| Formula | Symmetry | Theory | Result |
|---|---|---|---|
| Ca5Rh3 | P63/mcm | DFT-r2SCAN | unscreened plasma energy of the conduction electrons 2.79 eV; minimum Drude plasma frequency over polarization directions 1.54 eV; lowest plasmon excitation energy 5.63 eV; quasi-static Q_LSPR (−ε_1/ε_2) at 633 nm 0.21; α_s (opaque sample) 44 %; T_vis of a 10 nm film 36 % |
| TbPdZn | P-62m | DFT-r2SCAN | unscreened plasma energy of the conduction electrons 3.83 eV; minimum Drude plasma frequency over polarization directions 3.28 eV; lowest plasmon excitation energy 12.77 eV; quasi-static Q_LSPR (−ε_1/ε_2) at 633 nm 0.52; α_s (opaque sample) 37 %; T_vis of a 10 nm film 34 % |
| Pd8P | I4/mmm | DFT-r2SCAN | unscreened plasma energy of the conduction electrons 4.77 eV; minimum Drude plasma frequency over polarization directions 4.64 eV; quasi-static Q_LSPR (−ε_1/ε_2) at 633 nm 0.74; α_s (opaque sample) 28 %; T_vis of a 10 nm film 22 %; width of the hyperbolic region 0.00 eV |
| Mg5Sn2 | Ibam | DFT-r2SCAN | unscreened plasma energy of the conduction electrons 5.22 eV; minimum Drude plasma frequency over polarization directions 4.81 eV; lowest plasmon excitation energy 12.39 eV; quasi-static Q_LSPR (−ε_1/ε_2) at 633 nm 0.19; α_s (opaque sample) 32 %; T_vis of a 10 nm film 12 % |
| SmCoGa4 | Cmcm | DFT-r2SCAN | unscreened plasma energy of the conduction electrons 4.43 eV; minimum Drude plasma frequency over polarization directions 2.82 eV; lowest plasmon excitation energy 14.66 eV; α_s (opaque sample) 39 %; T_vis of a 10 nm film 17 %; width of the hyperbolic region 0.00 eV |
| ZrTi2Pd | P4/mmm | DFT-r2SCAN | unscreened plasma energy of the conduction electrons 3.86 eV; minimum Drude plasma frequency over polarization directions 3.08 eV; lowest plasmon excitation energy 9.68 eV; quasi-static Q_LSPR (−ε_1/ε_2) at 633 nm 0.36; α_s (opaque sample) 36 %; T_vis of a 10 nm film 22 % |
| Mg3Ag4Al2 | C2/m | DFT-r2SCAN | unscreened plasma energy of the conduction electrons 6.53 eV; minimum Drude plasma frequency over polarization directions 6.18 eV; lowest plasmon excitation energy 10.65 eV; quasi-static Q_LSPR (−ε_1/ε_2) at 633 nm 0.66; α_s (opaque sample) 23 %; T_vis of a 10 nm film 17 % |
| TiTa2Nb2B6 | Cmmm | DFT-r2SCAN | unscreened plasma energy of the conduction electrons 4.27 eV; minimum Drude plasma frequency over polarization directions 4.05 eV; lowest plasmon excitation energy 22.85 eV; α_s (opaque sample) 43 %; T_vis of a 10 nm film 26 %; width of the hyperbolic region 0.00 eV |
| ordered W0.5Mo0.5Cr | P4/mmm | DFT-r2SCAN | unscreened plasma energy of the conduction electrons 5.86 eV; minimum Drude plasma frequency over polarization directions 5.78 eV; lowest plasmon excitation energy 11.74 eV; α_s (opaque sample) 37 %; T_vis of a 10 nm film 11 %; width of the hyperbolic region 0.00 eV |
| Sr2Pd3Ag | P6_3/mmc | DFT-r2SCAN | unscreened plasma energy of the conduction electrons 3.09 eV; minimum Drude plasma frequency over polarization directions 3.01 eV; lowest plasmon excitation energy 7.45 eV; quasi-static Q_LSPR (−ε_1/ε_2) at 633 nm 0.07; α_s (opaque sample) 46 %; T_vis of a 10 nm film 29 % |
| Ta4Mn3Fe | Pmmm | DFT-r2SCAN | unscreened plasma energy of the conduction electrons 4.12 eV; minimum Drude plasma frequency over polarization directions 3.77 eV; lowest plasmon excitation energy 22.26 eV; α_s (opaque sample) 44 %; T_vis of a 10 nm film 12 %; width of the hyperbolic region 0.00 eV |
| A15 V3Au | - | DFT-r2SCAN | unscreened plasma energy of the conduction electrons 2.38 eV; lowest plasmon excitation energy 14.12 eV; α_s (opaque sample) 38 %; T_vis of a 10 nm film 15 %; mean ε2 over 800–2500 nm (interband only, no Drude term) 51 |